HSE06 on r2SCAN geometries predicts that an O atom (bonded to 1 In and 2 Ga; 2.37 Å from the defect) at an O vacancy (charge +2; the missing O was bonded to 3 Ga; nearest metals Ga at 1.6 Å, Ga at 2.4 Å, Ga at 3.1 Å, In at 3.3 Å and Ga at 3.6 Å) in a-In-Ga-O (cation ratio In:Ga = 1:5) (remark: such values missed their lab check; a learned potential made the glass; includes a lasting rearrangement of the glass) has a ¹⁷O quadrupole coupling constant (C_Q) of -4.55 MHz.

LAK on r2SCAN geometries predicts that an O atom (bonded to 2 In and 2 Zn at 1.92 to 2.12 Å) in amorphous In-Ga-Zn oxide (In:Ga:Zn = 2:1:3) (defect-free, quenched sample 3) (remark: such values missed their lab check; a learned potential made the glass) has a ¹⁷O quadrupole coupling constant (C_Q) of 3.60 MHz.

r2SCAN predicts that an O atom (bonded to 3 Ga; 3.98 Å from the defect) at interstitial H (charge -1; as H on metal; nearest metals Zn at 1.6 Å, Zn at 1.7 Å, Zn at 2.8 Å, Ga at 3.0 Å and Zn at 3.1 Å) in a-Ga-Zn-O (cation ratio Ga:Zn = 2:1) (remark: such values missed their lab check; a learned potential made the glass; usually not the lowest form at this charge) has a ¹⁷O quadrupole coupling constant (C_Q) of 4.64 MHz and an EFG asymmetry parameter η of 0.59.

r2SCAN with semicore states gives an O atom (bonded to 1 In and 3 Zn at 2.00 to 2.06 Å) in a-In-Zn-O (cation ratio In:Zn = 1:3) (quenched structure 7, no defects) (remark: such values missed their lab check; a learned potential made the glass) a ¹⁷O quadrupole coupling constant (C_Q) of 2.58 MHz.

LAK on r2SCAN geometries gives an O atom (bonded to 3 In at 2.07 to 2.14 Å) in a-In-Zn-O (cation ratio In:Zn = 5:1) (quenched structure 5, no defects) (remark: such values missed their lab check; a learned potential made the glass) a ¹⁷O quadrupole coupling constant (C_Q) of 3.64 MHz.

r2SCAN gives an O atom (bonded to 1 Ga and 2 Zn; 3.90 Å from the defect) at interstitial H (charge +1; as a hydroxyl; nearest metals Ga at 2.4 Å, Ga at 2.5 Å, Zn at 2.8 Å, In at 3.4 Å and Zn at 3.5 Å) in amorphous In-Ga-Zn oxide (In:Ga:Zn = 1:3:6) (remark: such values missed their lab check; a learned potential made the glass) a ¹⁷O quadrupole coupling constant (C_Q) of 5.29 MHz and an EFG asymmetry parameter η of 0.27.

r2SCAN gives an O atom (bonded to 3 In; 2.92 Å from the defect) at an O vacancy (charge +2; the missing O was bonded to 3 In and 1 Zn; nearest metals Zn at 2.1 Å, In at 2.5 Å, In at 2.6 Å, In at 2.8 Å and Zn at 3.1 Å) in amorphous In-Ga-Zn-O (In:Ga:Zn = 5:1:3) (remark: such values missed their lab check; a learned potential made the glass; includes a lasting rearrangement of the glass) a ¹⁷O quadrupole coupling constant (C_Q) of 4.51 MHz and an EFG asymmetry parameter η of 0.70.

LAK on r2SCAN geometries gives an O atom (bonded to 2 In and 2 Zn at 1.99 to 2.21 Å) in a-In-Zn-O (cation ratio In:Zn = 1:2) (quenched structure 5, no defects) (remark: such values missed their lab check; a learned potential made the glass) a ¹⁷O quadrupole coupling constant (C_Q) of 2.77 MHz.

LAK on r2SCAN geometries gives an O atom (bonded to 4 In; 2.76 Å from the defect) at an O vacancy with one H 6.8 Å away (charge +1; as H on metal; the missing O was bonded to 2 In, 1 Ga and 1 Zn; the metals nearest to the vacant site are Zn at 1.9 Å, In at 1.9 Å, Ga at 2.3 Å, In at 2.5 Å and In at 3.4 Å) in amorphous In-Ga-Zn-O (In:Ga:Zn = 3:2:1) (remark: such values missed their lab check; a learned potential made the glass; includes a lasting rearrangement of the glass) a ¹⁷O quadrupole coupling constant (C_Q) of 2.20 MHz.

r2SCAN gives an O atom (bonded to 4 In; 3.07 Å from the defect) at an O vacancy (charge 0; the missing O was bonded to 4 In; nearest metals In at 2.0 Å, In at 2.1 Å, In at 2.3 Å, In at 2.8 Å and In at 3.4 Å) in a-In$_{2}$O$_{3}$ (remark: such values missed their lab check; a learned potential made the glass; the structure isn't a minimum in HSE06; it may ionize in a larger cell) a ¹⁷O quadrupole coupling constant (C_Q) of 1.94 MHz and an EFG asymmetry parameter η of 0.69.

LAK on r2SCAN geometries gives an O atom (bonded to 3 Ga at 1.87 to 1.88 Å) in a-Ga$_{2}$O$_{3}$ (quenched structure 8, no defects) (remark: such values missed their lab check; a learned potential made the glass) a ¹⁷O quadrupole coupling constant (C_Q) of 5.02 MHz.

r2SCAN gives an O atom (bonded to 4 In; 3.77 Å from the defect) at interstitial H (charge -1; as a hydroxyl; nearest metals In at 2.5 Å, In at 2.6 Å, In at 2.8 Å, In at 3.0 Å and In at 3.3 Å) in amorphous In-Ga oxide (In:Ga = 3:1) (remark: such values missed their lab check; a learned potential made the glass; it may ionize in a larger cell; metals trap two of the electrons, and in HSE06 such forms are almost never as stable as charge +1) a ¹⁷O quadrupole coupling constant (C_Q) of -2.37 MHz and an EFG asymmetry parameter η of 0.87.

r2SCAN with semicore states predicts that an O atom (bonded to 4 In at 2.12 to 2.38 Å) in amorphous In-Zn oxide (In:Zn = 2:1) (defect-free, quenched sample 5) (remark: such values missed their lab check; a learned potential made the glass) has a ¹⁷O quadrupole coupling constant (C_Q) of 2.58 MHz.

r2SCAN with semicore states gives an O atom (bonded to 2 Ga and 2 Zn at 1.87 to 2.25 Å) in a-Ga-Zn-O (cation ratio Ga:Zn = 1:2) (quenched structure 7, no defects) (remark: such values missed their lab check; a learned potential made the glass) a ¹⁷O quadrupole coupling constant (C_Q) of -3.99 MHz.

HSE06 on r2SCAN geometries gives an O atom (bonded to 3 In and 1 Zn; 3.29 Å from the defect) at interstitial H (charge +1; as a hydroxyl; nearest metals Zn at 2.5 Å, In at 2.5 Å, In at 2.8 Å, In at 2.9 Å and Ga at 2.9 Å) in amorphous In-Ga-Zn oxide (In:Ga:Zn = 3:1:2) (remark: such values missed their lab check; a learned potential made the glass) a ¹⁷O quadrupole coupling constant (C_Q) of -3.56 MHz.

LAK on r2SCAN geometries gives an O atom (bonded to 3 Ga; 3.43 Å from the defect) at an O vacancy (charge +2; the missing O was bonded to 3 Ga; nearest metals Ga at 1.8 Å, Ga at 2.0 Å, Ga at 2.4 Å, Ga at 3.2 Å and Ga at 3.2 Å) in amorphous Ga-Zn oxide (Ga:Zn = 5:1) (remark: such values missed their lab check; a learned potential made the glass) a ¹⁷O quadrupole coupling constant (C_Q) of 4.01 MHz.